DFT results

isolated neutral Cr–Nb diatomic system, lowest state found, E(AB) − E(A) − E(B)
functional: scalar-relativistic Hartree-Fock
remark: not checked against measurements
V(r = 2 Å): 2.544 eV

reaction CN* → C* + N* on Si-terminated tetragonal WSi2(112)
functional: rev-vdW-DF2
remark: this method missed its lab check; a much lower path may exist
transition-state energy relative to the adsorbed reactant: 2.07 eV

Co solute at the CSL-matched Cu(111)‖Ru(0001) interface, one solute atom per 0.72 nm², with Ru strained -2.7% and -2.7% to fit a 13:12 surface-cell match at 16.1° rotation
functional: DFT (r2SCAN)
remark: not checked against measurements; an idealized interface, with no sites tried inside the Ru
E_seg at the most favorable segregation site, relative to a substitutional site in bulk Cu (negative if bound): -0.15 eV

*Al(C2H5)F → *AlF + *C2H5 on the Al-terminated (110) facet of Al3Ti
functional: r²SCAN+rVV10//rev-vdW-DF2
remark: this method puts whole depositions too far uphill
ΔE_rxn (species adsorbed separately): 0.71 eV

clean CoSi2(111) with the surface stacking sequence Si/Co/Si, surface Co atom (bonded to 7 Si; 0.7 Å below the surface's top heavy atom; one of 9 alike)
functional: PBEsol ΔSCF on r²SCAN+rVV10 geometries
remark: its lab check passed, but had no case like this; its calibration, in a metal, may not carry over
Co 2p3/2 core-level binding energy relative to EF (calibrated against one experimental peak): 778.30 eV

CH2N* ⟶ HCN* + H* dissociation on the mixed Ru/Si-terminated (110) facet of RuSi (CsCl type)
functional: optB88-vdW//rev-vdW-DF2
remark: not checked against measurements
ΔE_rxn (species adsorbed separately): 1.06 eV

adsorbate-free β-Ga2O3(010), surface O atom (bonded to 2 Ga, and to C of the adsorbate; 0.1 Å above the adsorbate-free surface's top heavy atom) beside reacted hexafluoroacetylacetone (enol) (split into C5HF6O2 (on Ga and O) and H (on O)), at a coverage of 0.73/nm²
functional: r²SCAN ΔSCF on r²SCAN+rVV10 geometries
remark: its lab check passed, but had no case like this; the surface is metastable, as it has a lower form; other products may be lower
O 1s core ionization energy (relative to the vacuum level of the surface with no adsorbate, calibrated using one experimental peak): 537.29 eV
ΔEB(O 1s) relative to the substrate line: 0.95 eV
initial-state component of the O 1s binding energy shift with respect to the substrate line: 0.81 eV
relaxation contribution to the O 1s chemical shift with respect to the substrate peak: 0.14 eV

wurtzite AlN alloyed with Zn and V at 33.3% and 16.7% of the cation sites, respectively, σ = 0, Al24Zn16V8N48 SQS (one configuration), homogeneous P reversal, wurtzite → h-BN-like → inverted wurtzite
functional: HSE06 on r²SCAN+rVV10 geometries
computed energy band gap (at the transition state): 1.20 eV

thermal ALD of Rh on Rh(111) using CpRh(C2H4)2 followed by CH3CH(CH3)OH, doses: 10 Pa for 2 s then 100 Pa for 10 s, with 5 s purges
functional: a mean-field microkinetic model on RPBE//rev-vdW-DF2 (worse than guessing on published processes)
remark: this model missed its lab check; the model has no sink for the precursor's carbon, so any that stays limits growth; no growth of Rh; that may be false, as this functional puts deposition too far uphill
net Rh GPC at 100 °C: 0.00 atoms/nm²
net Rh GPC at 200 °C: 0.00 atoms/nm²
net Rh GPC at 300 °C: 0.00 atoms/nm²
net Rh GPC at 400 °C: 0.00 atoms/nm²

rutile tin dioxide, Ga_Sn-Ta_Sn associate, defect charge of 0
functional: DFT (r2SCAN)
remark: such values missed their lab check
O 1s binding-energy shift from the defect-free crystal in the initial-state approximation (average of 2 atoms 1.3 Å from the defect center): 0.14 eV
O 1s binding-energy shift from the defect-free crystal in the initial-state approximation (average of 2 atoms 2.5 Å from the defect center): -0.20 eV
O 1s binding-energy shift from the defect-free crystal in the initial-state approximation (average of 2 atoms 2.6 Å from the defect center): 0.25 eV
O 1s binding-energy shift from the defect-free crystal in the initial-state approximation (average of 2 atoms 3.3 Å from the defect center): -0.35 eV
O 1s binding-energy shift from the defect-free crystal in the initial-state approximation (average of 2 atoms 3.5 Å from the defect center): 0.08 eV
O 1s binding-energy shift from the defect-free crystal in the initial-state approximation (average of 2 atoms 3.9 Å from the defect center): -0.04 eV

CH3CH(CH2)NC(CH3)NC(CH2)CH2 adsorbed on Cu(111)
functional: r²SCAN+rVV10//rev-vdW-DF2
remark: the same calculation in rev-vdW-DF2 missed its lab check
ΔEf (vs. CH4(g), NH3(g), H2(g)): 8.94 eV

N dangling bond (backed by three Ga) with O in place of the N near the interface of SiO2 on the polar faces of Al0.25Ga0.75N, distance from interface 2 1.1 Å, within Al0.25Ga0.75N, (000-1) N-face in contact with SiO2
functional: HISS
remark: one site in one model; not checked against measurements
passivation reaction energy (negative if exothermic) exchanging atoms with O2 molecules and N2 molecules (Fermi level at mid-gap of Al0.25Ga0.75N): -4.44 eV

Si-N bond breaking by H2O, with assistance from H3PO4, in the water-solvated Si(NH2)3-NHCH3 cluster model of SiCN, explicit solvation by 3 further H2O, 1 mol dm⁻³ etchant, by an associative mechanism
functional: PBE0-D3(BJ)/SMD//B3LYP-D4
remark: this method missed its lab check; probably overstates the barrier, as another protonated group would leave first; another path, with a much lower barrier, may be taken instead; ωB97M-V's Si-N barriers are far below those from measured etch rates
activation free energy at 25 °C (largest rise from the reactants or any earlier minimum): 42.9 kJ/mol
per-bond log10 TST rate (rate in s⁻¹) for 1 M etchant at T = 25 °C: 5.3

gaseous HNMe2, name: dimethylamine
functional: r²SCAN-D4//ωB97X-D3(BJ)
adiabatic ionization energy (AIE): 7.94 eV

dissociation of adsorbed SiH2Cl into adsorbed SiHCl and an adsorbed H atom on Si-terminated PtSi(011) (axes b < a < c)
functional: harmonic transition-state theory on r²SCAN+rVV10//rev-vdW-DF2
remark: the same calculation in rev-vdW-DF2 missed its lab check on barriers
log₁₀ of the forward rate constant kf (s⁻¹) at 200 °C: 6.7
log₁₀ of the forward rate constant kf (s⁻¹) at 300 °C: 7.6
log₁₀ of the forward rate constant kf (s⁻¹) at 400 °C: 8.3
log10 of the reverse rate coefficient in s⁻¹ per surface site at 300 °C, for unit coverages of the reacting species: 5.1

zb-Al0.75Sc0.25N:Lu with Lu on 12.5% of cation sites, stress-free, Al30Sc12Lu6N48 SQS supercell, one configuration
functional: r²SCAN+rVV10
remark: not checked against measurements
lattice constant a: 4.578 Å

splitting of adsorbed SiH3N(C(CH3)(NCH3))(CH3) into surface-bound SiH3 and N,N'-dimethylacetamidinate fragments on the (10-11) face of ruthenium, Me-amd: N,N'-dimethylacetamidinate
functional: optB88-vdW//rev-vdW-DF2
remark: the same calculation in rev-vdW-DF2 missed its lab check; it probably has a faster way to split; only an estimate, as no saddle converged; a reactant or product has no intact minimum
ETS relative to the gas-phase reactant: -0.65 eV

Au2InGa2 [P63/mmc], r²SCAN geometry
functional: DFT (r2SCAN)
areal ballistic conductance for transport normal to the (0001) plane: 0.481 ×10¹⁵ S/m²
areal ballistic conductance for transport normal to the (10-10) plane: 0.678 ×10¹⁵ S/m²
areal ballistic conductance for transport normal to the (11-20) plane: 0.690 ×10¹⁵ S/m²
areal ballistic conductance for transport normal to the (10-11) plane: 0.667 ×10¹⁵ S/m²

the aqueous cleavage of the Si-O bond of Si(CH3)(OH)2-OSiH3 (a cluster model of a low-k organosilicate) by NH2O⁻, 3 further explicit waters, etchant at 1 mol/L, associative path
functional: PBE0-D3(BJ)/SMD//B3LYP-D4
remark: this method missed its lab check
activation free energy at 25 °C (largest rise from the reactants or any earlier minimum): 65.4 kJ/mol
per-bond log10 TST rate (rate in s⁻¹) for 1 M etchant at T = 25 °C: 1.3

tungsten (W) [Im-3m], impurity-diffusion jump of one rhenium atom into a neighboring tungsten vacancy, jump distance 2.74 Å, fractional displacement (0.5, 0.5, 0.5)
functional: LAK + a wind-force scattering model
remark: the same calculation in r2SCAN missed its lab check; the calculated sign isn't robust; its sign is often wrong in transition metals
electron-wind parameter K = ρZ_wind for I ∥ jump vector, counted negative when the wind drives the atom along the electron flow: -92 μΩ-cm

HCl-mediated Sc–N bond scission in the ScN model cluster Sc(OH)2(H2O)-NHSc(OH)2(H2O) in water, explicit solvation by 3 extra waters, 1 molar etchant in preassociated form, bond from metal to entering group formed first
functional: LC-ωPBE-D3(BJ)/SMD//B3LYP-D4
remark: this method missed its lab check; includes the metal's uptake of water; the metal may hold too few waters; forms with a further bridge, which can be much lower, were left out
Gibbs free energy of the reactant complex relative to the separated reactants at 25 °C: -117.1 kJ/mol
ΔG of TS1 for Sc-Cl bond formation at 25 °C with respect to the separate reactants: -71.7 kJ/mol
Gibbs free energy change from the separated reactants to the bond-intact intermediate bearing a new non-water ligand on the metal center at 25 °C: -117.2 kJ/mol
free-energy change from the separated reactants to the second transition state (Sc–N bond scission accompanied by hydrogen transfer) at 25 °C: -55.7 kJ/mol
ΔG(separated reactants → product complex) at 25 °C: -148.7 kJ/mol

AlH3(N(CH3)3) adsorbed on Al-terminated γ-TiAl(110)
functional: RPBE//rev-vdW-DF2
remark: the same calculation in rev-vdW-DF2 missed its lab check
ΔE_ads (negative for stable adsorption): -1.03 eV
E_f (vs. Al(s), CH4(g), NH3(g), H2(g)): 2.34 eV

gaseous MnI(CO)4, name: tetracarbonyliodomanganese
functional: ωB97M-V//ωB97X-D3(BJ)
excess-electron orbital RMS radius (optimised anion): 1.8 Å

InGaZnO4 quenched into the amorphous state at 3 K ps⁻¹, O atom (of a hydroxyl; neighbours Zn at 1.93 Å (which has 4 O), Zn at 2.04 Å (4 O), In at 2.23 Å (6 O); H at 0.999 Å; 1.0 Å from the defect) at interstitial H (charge -1; as a hydroxyl; nearest metals Ga at 2.3 Å, Zn at 2.5 Å, Zn at 2.6 Å, In at 3.0 Å and Zn at 3.1 Å)
functional: HSE06 on r²SCAN geometries
remark: such values missed their lab check; a learned potential made the glass; it may ionize in a larger cell; metals trap two of the electrons, and in HSE06 such forms are almost never as stable as charge +1
¹⁷O NMR quadrupolar coupling parameter C_Q: -4.54 MHz
asymmetry parameter η of the electric field gradient tensor: 0.26

polar orthorhombic (Pca2_1) ZrO2, Sn on 3.12% of cation sites, uncompensated O vacancies on 1.56% of O sites, unstressed, one Zr31SnO63 SQS, uniform polarization inversion, polar → tetragonal → reversed polar
functional: DFT (LDA)
remark: not checked against measurements
activation barrier for ferroelectric switching: 38.2 meV per formula unit
energy offset of the reversed-polarization state from the starting state, without dopant migration: 27.7 meV per formula unit
spontaneous polarization Ps (half the switched charge along c): 51.5 μC/cm2

O-site vacancy in 2:1 Ga:Zn amorphous oxide (cation atomic ratio), 168-atom model no. 3
functional: DFT (r2SCAN)
remark: a learned potential made the glass; not checked against measurements
long-range migration barrier from the lowest-energy site, charge state +2: 1.81 eV

polar orthorhombic (Pca21) Hf0.5Zr0.5O2, (001) film at 0% biaxial strain, one quasi-random Hf16Zr16O64 cell, uniform polarization reversal through the tetragonal structure
functional: DFT (PBEsol)
remark: the same calculation in r2SCAN+rVV10 missed its lab check; real films switch at far lower fields
Ec,int from the path's maximum slope, forward direction: 14.1 MV/cm
Ec (intrinsic, max. path slope, backward): 14.0 MV/cm

hydroxylated α-cristobalite SiO2(101) (single silanols, 4.9 OH/nm²), N atom (in C6H14NSi; bonded to 2 C and Si; accepting an H bond from O) of the adsorbed product of the step O-H* + SiMe3(NC4H8) → O-SiMe2(NC4H8)* + CH4, at a coverage of 0.61/nm²
functional: r²SCAN ΔSCF on r²SCAN+rVV10 geometries
remark: not checked against measurements; the product may have lower forms
core-level N 1s binding-energy shift (relative to N bonded to 2 C and Si in gaseous SiMe3(NC4H8)): 0.94 eV
initial-state part of the N 1s shift (relative to N bonded to 2 C and Si in gaseous SiMe3(NC4H8)): 1.64 eV
final-state (screening) part of the N 1s shift (relative to N bonded to 2 C and Si in gaseous SiMe3(NC4H8)): -0.70 eV

gas-phase reaction Sc(NH2)3 → Sc(NH2)2 + NH2
functional: a collision-limit estimate on ωB97M(2)//PBE0-D3(BJ)
remark: not checked against measurements
log10 of the upper-bound first-order rate constant (s⁻¹) in the high-pressure limit at 200 °C: -28.1
log10 of the upper-bound first-order rate constant (s⁻¹) in the high-pressure limit at 300 °C: -20.0
log10 of the upper-bound first-order rate constant (s⁻¹) in the high-pressure limit at 400 °C: -14.3

(2×2)-O_fcc/Ir(111) at θ_O = 0.25, Cl atom (bonded to B) of intact adsorbed BCl3, at a coverage of 0.98/nm²
functional: r²SCAN on r²SCAN+rVV10 geometries
remark: partly dissociated, with a bond stretched by over 18%; a bond of the surface opens
ground-state q_Bader(Cl): -0.70 e
q_Bader(Cl) with the core hole (hole charge included): 0.01 e
gain in QTAIM electron population of the adsorbate due to the core hole (exaggerates the charge transfer): 0.47

rhombohedral BTO [R3m], Cr_Ba
functional: G₀W₀@r²SCAN + r²SCAN relaxation energies
remark: less sure for a partly filled d or f shell; the host's gap is unsure; not converged with the cell's size; not checked against measurements
(4+/3+) level relative to the valence band maximum: 0.32 eV

V_Ga in the near-interface region of an amorphous HfO2/amorphous InGa3Zn2O8 heterostructure, within non-crystalline InGa3Zn2O8, 3.0 Å from interface no. 1
functional: HISS
remark: one site in one model; a metastable level in HSE06; includes a wider rearrangement of the stack; the same calculation in HSE06 missed its lab check
(-1/-3) charge transition level above the a-InGa3Zn2O8 VBM: 2.58 eV